Within r2SCAN meta-GGA, tetragonal GeSe3Y4 (001) (I4/mmm) is found to have an E_surf of 0.68 J m⁻².
Within r2SCAN meta-GGA, monoclinic Co3AlSi5 (cobalt aluminum silicide) (C2/c) is found to have a magnetization M of 0.00 μB per atom.
Within r2SCAN meta-GGA, breyite (CaO3Si) is found to have a calculated minimum direct band gap of 5.55 eV.
tetragonal Ir3Si (iridium silicide) (I4/mcm) was studied in r2SCAN meta-GGA, where its mean interband contribution to Im ε between 800 and 2500 nm equals 37.9, its spectrally averaged (700–1350 nm) volume-normalised absorption of a small nanosphere in water equals 3.2 μm² per μm³ and its spectrally averaged (400–700 nm) volume-normalised absorption of a small nanosphere in water equals 7.4 μm² per μm³.
cubic K3S4Sb (I-43m) was studied in r²SCAN+rVV10, where its ρ_calc equals 2.72 g/cc, its energy relative to competing phases equals 6 meV per atom and its cohesion energy equals 3.31 eV per atom.
cubic AlTi7N8 (aluminum titanium nitride) (Fm-3m) was studied in r2SCAN meta-GGA, where its bulk elastic modulus equals 293 GPa.
The (10-13) facet of trigonal Nd3Bi2Se (neodymium bismuth selenide) (P-3m1) was studied in r²SCAN+rVV10, where its workfunction equals 3.34 eV.
rhombohedral C3N2Zr5 (R-3m) was studied in r2SCAN meta-GGA, where its phonon-limited resistivity along the most conductive direction at 300 K equals 11.78 uOhm cm.